Computed values

When one adsorbed Cu atom on an Ir(111) substrate (unreacted with the surface) is calculated with RPBE (remark: the same calculation in r2SCAN+rVV10 missed its lab check), the adatom binding energy E_b, free-atom reference (positive = bound) is 2.75 eV.
We ran r²SCAN+rVV10 on an isolated iron atom adsorbed on pristine monoclinic HfO2(-111) (unreacted with the surface) (remark: this method missed its lab check; rests on an intact structure that is metastable against reacting with the surface) and found that its adatom binding energy E_b, free-atom reference (positive = bound) is 2.05 eV.
We ran r²SCAN+rVV10 on a single Ir adatom on Si(100)-(2×1), with one OH and one H on each dimer, and every OH on the same side of the row (including any reaction with the surface) (remark: this method missed its lab check; an atom lies within the surface; it reacts with the surface, and a lower structure may well be missing) and found that its adatom binding energy E_b, free-atom reference (positive = bound) is 6.16 eV.
We ran rev-vdW-DF2 on a single Rh adatom on bare wurtzite ZnO(10-10) (unreacted with the surface) (remark: the same calculation in r2SCAN+rVV10 missed its lab check) and found that its adatom binding energy E_b, free-atom reference (positive = bound) is 2.55 eV.
We ran PBEsol on a single Cu adatom on θ-TaN(0001), with a full layer of NH in the places of the next N (unreacted with the surface) (remark: the same calculation in r2SCAN+rVV10 missed its lab check; an idealized termination) and found that its adatom binding energy E_b, free-atom reference (positive = bound) is 2.02 eV.
We ran r²SCAN+rVV10 on a single Pd adatom on hydroxylated α-Al2O3(0001), with 15.3 bridging OH per nm² (unreacted with the surface) (remark: this method missed its lab check) and found that its adatom binding energy E_b, free-atom reference (positive = bound) is 1.38 eV.
We ran PBEsol on a single W adatom on bare TiN(100) (unreacted with the surface) (remark: the same calculation in r2SCAN+rVV10 missed its lab check) and found that its adatom binding energy E_b, free-atom reference (positive = bound) is 4.04 eV.
We ran r²SCAN+rVV10 on a single Ru adatom on α-cristobalite SiO2(101) with 4.9 Si-CH3 per nm² (unreacted with the surface) (remark: this method missed its lab check; rests on an intact structure that is metastable against reacting with the surface) and found that its adatom binding energy E_b, free-atom reference (positive = bound) is 0.80 eV.
We ran PBEsol on a single Al adatom on Ti(0001) (unreacted with the surface) (remark: the same calculation in r2SCAN+rVV10 missed its lab check; the program warned about an electronic state; the slab's magnetism may be an artefact) and found that its adatom binding energy E_b, free-atom reference (positive = bound) is 3.92 eV.
When a single Cu adatom on the bare W termination of WC(0001) (unreacted with the surface) is calculated with RPBE (remark: the same calculation in r2SCAN+rVV10 missed its lab check), the adatom binding energy E_b, free-atom reference (positive = bound) is 2.91 eV.
When a single Pt adatom on monolayer WSe2 (unreacted with the surface) is calculated with r²SCAN+rVV10 (remark: this method missed its lab check), the adatom binding energy E_b, free-atom reference (positive = bound) is 2.67 eV.
When a lone Rh adatom on the bare (001) facet of tetragonal W2N (isotypic with β-Mo2N) (including any reaction with the surface) is calculated with r²SCAN+rVV10 (remark: this method missed its lab check; it reacts with the surface, and a lower structure may well be missing; the slab's magnetism may be an artefact; the surface is metastable, as it has a lower form), the adatom binding energy E_b, free-atom reference (positive = bound) is 6.15 eV.
When an isolated Al adatom on single-layer MoS2 (unreacted with the surface) is calculated with HSE06+D3(BJ)//r²SCAN+rVV10 (remark: the same calculation in r2SCAN+rVV10 missed its lab check; the program warned about an electronic state), the adatom binding energy E_b, free-atom reference (positive = bound) is 1.71 eV.
When a single Mo adatom on Cu(111) (unreacted with the surface) is calculated with r²SCAN+rVV10 (remark: this method missed its lab check), the adatom binding energy E_b, free-atom reference (positive = bound) is 2.54 eV.
We ran rev-vdW-DF2 on an isolated W adatom on single-layer WS2 (unreacted with the surface) (remark: the same calculation in r2SCAN+rVV10 missed its lab check) and found that its adatom binding energy E_b, free-atom reference (positive = bound) is 1.63 eV.
When a single Ir adatom on clean GaN(10-10) (unreacted with the surface) is calculated with rev-vdW-DF2 (remark: the same calculation in r2SCAN+rVV10 missed its lab check), the adatom binding energy E_b, free-atom reference (positive = bound) is 3.96 eV.
We ran PBEsol on a single Pt adatom on Ru(0001), with a quarter layer of O in hcp hollows (2×2) (unreacted with the surface) (remark: the same calculation in r2SCAN+rVV10 missed its lab check; the program warned about an electronic state) and found that its adatom binding energy E_b, free-atom reference (positive = bound) is 5.14 eV.
We ran PBEsol on a single Ir adatom on β-Si3N4(0001) with 6.0 Si-H and 6.0 NH per nm² (including any reaction with the surface) (remark: the same calculation in r2SCAN+rVV10 missed its lab check; it reacts with the surface, and a lower structure may well be missing) and found that its adatom binding energy E_b, free-atom reference (positive = bound) is 4.67 eV.
When a single W adatom on Mo(110) (unreacted with the surface) is calculated with PBEsol (remark: the same calculation in r2SCAN+rVV10 missed its lab check), the adatom binding energy E_b, free-atom reference (positive = bound) is 7.34 eV.
We ran r²SCAN+rVV10 on a single Ag adatom on clean InP(110) (unreacted with the surface) (remark: this method missed its lab check) and found that its adatom binding energy E_b, free-atom reference (positive = bound) is 1.96 eV.
When one adsorbed Sb atom on an Ta(110) substrate (unreacted with the surface) is calculated with RPBE (remark: the same calculation in r2SCAN+rVV10 missed its lab check), the adatom binding energy E_b, free-atom reference (positive = bound) is 4.00 eV.
We ran PBEsol on a single Ta adatom on bare RuO2(110) (including any reaction with the surface) (remark: the same calculation in r2SCAN+rVV10 missed its lab check; it reacts with the surface, and a lower structure may well be missing; the slab's magnetism may be an artefact) and found that its adatom binding energy E_b, free-atom reference (positive = bound) is 11.95 eV.
We ran r²SCAN+rVV10 on a lone Ru adatom on otherwise adsorbate-free α-MoO3(010) (unreacted with the surface) (remark: this method missed its lab check) and found that its adatom binding energy E_b, free-atom reference (positive = bound) is 3.79 eV.
We ran HSE06+D3(BJ)//r²SCAN+rVV10 on a single Rh adatom on bare Si0.5Ge0.5(100), with buckled dimers (p(2×2)) (including any reaction with the surface) (remark: the same calculation in r2SCAN+rVV10 missed its lab check; an atom lies within the surface; it reacts with the surface, and a lower structure may well be missing; the program warned about an electronic state) and found that its adatom binding energy E_b, free-atom reference (positive = bound) is 4.75 eV.
We ran PBEsol on a single Al adatom on clean MgO(100) (unreacted with the surface) (remark: the same calculation in r2SCAN+rVV10 missed its lab check) and found that its adatom binding energy E_b, free-atom reference (positive = bound) is 1.41 eV.
When a single Ni adatom on Ag(111) (unreacted with the surface) is calculated with r²SCAN+rVV10 (remark: this method missed its lab check), the adatom binding energy E_b, free-atom reference (positive = bound) is 2.61 eV.
We ran PBEsol on an isolated Rh adatom on single-layer MoTe2 (unreacted with the surface) (remark: the same calculation in r2SCAN+rVV10 missed its lab check) and found that its adatom binding energy E_b, free-atom reference (positive = bound) is 3.93 eV.
When a single Ir adatom on bare hexagonal La2O3(0001) (including any reaction with the surface) is calculated with r²SCAN+rVV10 (remark: this method missed its lab check; it reacts with the surface, and a lower structure may well be missing), the adatom binding energy E_b, free-atom reference (positive = bound) is 3.08 eV.
When an isolated copper atom adsorbed on pristine monoclinic ZrO2(-111) (unreacted with the surface) is calculated with HSE06+D3(BJ)//r²SCAN+rVV10 (remark: the same calculation in r2SCAN+rVV10 missed its lab check), the adatom binding energy E_b, free-atom reference (positive = bound) is 1.27 eV.
When an isolated Mo adatom on a 1T-SnS2 monolayer (unreacted with the surface) is calculated with r²SCAN+rVV10 (remark: this method missed its lab check), the adatom binding energy E_b, free-atom reference (positive = bound) is 3.77 eV.
We ran r²SCAN+rVV10 on a single Sn adatom on clean AlN(10-10) (unreacted with the surface) (remark: this method missed its lab check) and found that its adatom binding energy E_b, free-atom reference (positive = bound) is 2.85 eV.